Formula	Space group	System	Theory	Remark	Result
clean (0001) facet of Ru	-	full inhibitor layer of ethanol (bound by EtOH → C2H5O* + ½ H2), 1.57 nm² cell, 5.7 molecules per nm²	r2SCAN+rVV10	-	average O-Ru bond length to the surface 2.17 Å; mean q_B of the largest adsorbed fragment of each molecule -0.54 e; inhibitor-induced change in the dipole moment of the cell, relative to the uninhibited surface, positive if its positive end points away from the surface 1.57 e Å
reaction Al(acac)Cl* → AlCl* + acac* on Al-terminated θ-CuAl2(001)	-	acac: acetylacetonate	harmonic transition-state theory on rev-vdW-DF2	this method missed its lab check on barriers; the surface itself rearranges; DFT didn't follow the whole path	lg(k_fwd/s⁻¹) at 200 °C 5.0; lg(k_fwd/s⁻¹) at 300 °C 6.4; lg(k_fwd/s⁻¹) at 400 °C 7.3; log₁₀(k_−1/s⁻¹), reverse step, per site with θ = 1 for each reacting adsorbate, T = 300 °C 11.1
CoSi	P2_13	randomly placed Co atoms on Si sites, 6.2 per 100 lattice sites, or 12% of the Si sites, begun with parallel moments	PBEsol	-	site-averaged absolute magnetic moment 0.19 μ_B; maximum absolute atomic magnetic moment 1.65 μ_B
amorphous Al2O3/amorphous In3GaZn2O8 heterostructure	-	O atom (bonded to 3 Al at 1.77 to 1.84 Å; 4.7 Å into the amorphous Al2O3 from the interface) in a stack	PBEsol ΔSCF on HSE06 geometries	atoms' shifts narrowly missed their lab check; one small model of the interface; includes this model's interface dipole	O 1s BE shift (reference: mean peak position inside the amorphous In3GaZn2O8 film) 1.35 eV; initial-state O 1s CLS (vs. a-In3GaZn2O8 interior average) -0.21 eV; total minus initial-state O 1s core-level shift (both relative to the mean line inside the amorphous In3GaZn2O8) 1.56 eV
gaseous RhCp(CO)(OH2)	-	name: aqua(carbonyl)(cyclopentadienyl)rhodium	ωB97M-V//ωB97X-D3(BJ)	-	proportion of Rh 4d character in the extra electron's orbital at the fragmented anion geometry 45 %; proportion of C 2p character in the extra electron's orbital at the fragmented anion geometry 28 %; proportion of Rh 5s character in the extra electron's orbital at the fragmented anion geometry 17 %; rms radius of the added electron's orbital after fragmentation of the anion 1.9 Å
reduced-density amorphous InGaZnO4 (ρ = 5.24 g cm⁻³)	-	H atom (neighbours In at 1.86 Å (which has 5 O), In at 2.09 Å (4 O); nearest O at 2.53 and 2.59 Å) at interstitial H (charge -1; as H on metal; nearest metals In at 1.9 Å, In at 2.1 Å, Ga at 3.1 Å, Ga at 3.1 Å and Zn at 3.4 Å)	LAK on r2SCAN geometries	such values missed their lab check, which had only other elements; a learned potential made the glass; usually not the lowest form at this charge	nuclear quadrupole coupling constant C_Q of ²H 0.034 MHz; electric field gradient asymmetry parameter 0.88
the gas-phase dissociative ionization e⁻ + CH2BrI → CHBrI⁺ + H + 2 e⁻	-	-	r2SCAN-D4//ωB97X-D3(BJ)	-	thermochemical threshold E_th(0 K) 11.82 eV
N on O's site in a stack of orthorhombic Hf0.5Zr0.5O2 between W(001) electrodes with 6.0 more O per nm²	-	in the electrode's outer plane at interface 1, at a site bonded to 1 W + 2 Zr, 7.5×10¹³ per cm²	PBEsol	one site in one model; the defect moves or rebonds away from this site; includes another atom's leaving its site; includes a wider rearrangement of the stack; not checked against measurements	formation energy at the Fermi energy of the electrode, using N2 and O2 molecules as chemical potential references 1.89 eV
H2S precursor or reactant on an unpassivated β-Mo2N(001) surface	-	coverage 0.69 per nm², intact	vdW-DF2	the same calculation in r2SCAN+rVV10 missed its lab check; the surface is metastable, as it has a lower form; at best metastable, as a reacted form is lower in r2SCAN+rVV10; a bond of the surface opens	adsorption energy E_ads (negative = exothermic) -0.90 eV
sublimation Cd2(S2CNEt2)4(s) → Cd2(S2CNEt2)4(g)	-	molecular crystal, space group P21/c, 2 formula units per primitive cell	PBE0-D4//rev-vdW-DF2	the same calculation in rev-vdW-DF2 missed its lab check on differences between like compounds	electronic sublimation energy (no vibrational corrections) 223.2 kJ/mol; Δ_subH at 298 K 219.7 kJ/mol; van der Waals (D4) contribution to the static-lattice sublimation energy 225.3 kJ/mol
the reaction CoCp(CO)2* → Co(CO)2* + (Cp)* on Co/Si-terminated CoSi2(110)	-	-	r2SCAN+rVV10//rev-vdW-DF2	the same calculation in rev-vdW-DF2 missed its lab check; it probably has a faster way to split	activation barrier relative to the adsorbed reactant 0.30 eV; saddle-point energy with respect to the gaseous reactant -1.81 eV
Si on Hf's site in a stack of amorphous HfO2 between TaN(001) electrodes with 4.8 more O per nm²	-	3.0 Å from the electrode's outer plane at interface 1, at a site bonded to 1 N + 6 O, 8.0×10¹³ per cm²	HSE06	one site in one model; includes a wider rearrangement of the stack; a hybrid's energy for a metal is a doubtful reference; not checked against measurements	formation energy at the electrode Fermi level, referenced to Si and hcp Hf 3.22 eV
wurtzite GaN	P63mc	Sb on N's site, net spin 1 μB at charge +3 and 2 μB at charge +2	HSE06	the spin is unsure; a lower electronic state was found; one vibration describes it poorly; such barriers missed their lab check, and real ones can be far lower	classical activation energy for hole capture at charge +2, from the CC diagram 0.29 eV
the gas-phase ligand exchange WO2Cl2 + AlH3 → WH(O)2Cl + AlH2Cl	-	-	ωB97M-V//ωB97X-D3(BJ)	-	Eckart tunnelling factor κ at 100 °C for the highest TS 1; Eckart tunnelling factor κ at 200 °C for the highest TS 1; Eckart tunnelling factor κ at 300 °C for the highest TS 1; Eckart tunnelling factor κ at 400 °C for the highest TS 1
wurtzite ZnO	P63mc	Na on Zn's site next to interstitial H, charge 0, Cs symmetry, local vibrational mode: the 3rd highest of 4, a bend or wag of H across its bond to O	HSE06 at r2SCAN's lattice	-	harmonic wavenumber 848 cm⁻¹
the gas-phase dissociative ionization e⁻ + CF3CH2 → CF3 + CH2⁺ + 2 e⁻	-	parent molecule: 2,2,2-trifluoroethyl radical	ωB97M-V//ωB97X-D3(BJ)	not checked against measurements	thermochemical threshold E_th(0 K) 14.92 eV
W native oxide, modeled as a-WO3 with 4.1 OH/nm²	-	reaction HfCp2Cl2 → Hf(C5H5)2Cl* + Cl* (HfCp2Cl2 = dichlorobis(cyclopentadienyl)hafnium), 1.46 nm² cell, gas at 10 Pa	transition-state theory on optB88-vdW//r2SCAN+rVV10	r2SCAN+rVV10 missed its lab check on sticking probabilities; a lower path may exist; one patch of a glass that a learned potential made; with estimated vibrations	log10 of the rate constant from the adsorbed state in s⁻¹ at 250 °C 9.2
Si(100)-(2×1), with one H on each dimer atom	-	etch step (*Si)Si(OH)3 + H2O2(g) → *Si(OH) + Si(OH)4(g) (H2O2 breaking the last Si-Si back bond; once the site has reacted with 2 H2O), 1.18 nm² cell	ωB97M-V//r2SCAN+rVV10 with a CCSD(T) cluster correction	not checked against measurements	binding energy of the reactant on the surface before reaction (negative if bound) -0.46 eV; ΔE (separated reactants → separated products) -5.21 eV; energy change from the separated reactants to the products as adsorbed, desorption not included -5.89 eV; E_des of the gaseous product 0.68 eV
fluorinated rutile SnO2(110), with 9.3 F per nm²	-	reaction Sn* + 4 F* + CH4(g) → Sn vacancy + SnF3(CH3)(g) + HF(g) at a top Sn atom (originally bonded to 5 O and 1 F), 1.29 nm² cell	ωB97M-V//r2SCAN+rVV10	r2SCAN+rVV10 missed its lab check on which materials etch; sensitive to the slab's thickness	ΔE_overall per atom removed 6.19 eV
electron-induced dipolar dissociation of gaseous AsH2(SH) into AsH2⁺ and SH⁻	-	-	PBE0-D3(BJ)//ωB97X-D3(BJ)	not checked against measurements	thermochemical threshold E_th(0 K) 9.88 eV
reaction Co(CO)3(NO)(g) + Al(CH3)3(g) → CoAl(s) + HCN(g) + 4 CO(g) + 5/2 H2(g) + CH3(g)	-	-	ωB97M(2) with measured sublimation enthalpies and rev-vdW-DF2's formation energy of the solid	the same calculation in ωB97M-V missed its lab check	ΔH_rxn(298 K) 4.64 eV
Cp overlayer on the (111) face of molybdenum	-	1.55 nm² cell	rev-vdW-DF2	-	eΦ at an adsorbate coverage of 5.2 per nm² 4.05 eV; mean net charge per adsorbate from Bader analysis, coverage 5.2 per nm² -0.53 e
gaseous HfCl3(OiPr)	-	-	PBE0-D3(BJ)	-	Hf-Cl internuclear separation (center-ligand) 2.328 Å; Hf-O internuclear separation (center-ligand) 1.857 Å; central Hf atomic charge from intrinsic atomic orbitals 1.32 e; QTAIM charge on the central Hf 2.49 e
C dangling bond (backed by three Si, a C adatom over a second-layer C) with N in place of the C near the interface of SiO2 on the polar faces of 4H-SiC	-	0.4 Å into the amorphous SiO2 from interface 1, the Si face, (0001), of 4H-SiC against SiO2	HSE06	one site in one model; this method missed its lab check	position of the +2/+1 charge transition level relative to the valence-band maximum of 4H-SiC 0.67 eV